DFT results

Compound, Case, Functional, Remark, Total spin moment per cell [μ_B], Largest local spin magnetic moment μ_spin [μ_B]
tetragonal palladium monosulfide, "iron on the palladium site (site 2 of 3), substitution level 1/16", r2SCAN+rVV10, "doubtful: the run may have ended in a false, metastable or unconverged electronic or spin state", 2.074, 2.236